First-principles data

Crystal & Functional & Remark & Shortest distance to an Al atom at the most stable adsorption site [angstrom] & Perpendicular height over the clean surface's highest atom, in the most favorable site [angstrom] & Size of the adatom's Hirshfeld spin moment at its lowest-energy binding site [μB] \\
\hline
lone Re ad-atom on Al(111) & r2SCAN+rVV10 & the adatom is metastable, as it's lower once it enters or rearranges the surface; functionals disagree on its spin & 2.37 & 1.56 & 1.22 \\